Task: estimate the DFT-HSE06 result for a (10-1)-oriented CaBiCuSe3 surface in #11 (top layer Ca, then Se, from the bulk band edges).
Answer: ionization potential 4.0 eV

Task: estimate the DFT-HSE06 result for the (001) surface of Sr2WO5 in Pnma (ending in Sr over O, from the bulk band edges).
Answer: ionization potential 5.1 eV

Q: What does DFT-r2SCAN give for a (0001)-oriented Rb2PbCr2O8 surface in #166 (top layer Rb, then 3 O, from the bulk band edges)?
A: The ionization potential is 4.6 eV.

Q: What does DFT-HSE06 give for the (010) surface of AlNbO4 in P2/c (ending in 2 O over Al, from the bulk band edges)?
A: The ionization potential is 8.3 eV.

Q: What does DFT-HSE06 give for a (101)-oriented ZnSnAsP surface in #24 (top layer a half-occupied layer of P, then Zn, from the bulk band edges)?
A: The ionization potential is 5.1 eV.

Task: estimate the DFT-HSE06 result for a (001)-oriented tetragonal double perovskite Sr2CdWO6 surface (top layer CdWO4, then O, from the bulk band edges).
Answer: ionization potential 6.6 eV

Q: What does DFT-HSE06 give for a (116)-oriented Ba2ZnF6 surface in #139 (top layer F, then a half-occupied layer of F and Ba, from the bulk band edges)?
A: The ionization potential is 8.4 eV.

Task: estimate the DFT-HSE06 result for a (11-20)-oriented MgInAlF6 surface in #149 (top layer F, then F and F, from the bulk band edges).
Answer: ionization potential 7.0 eV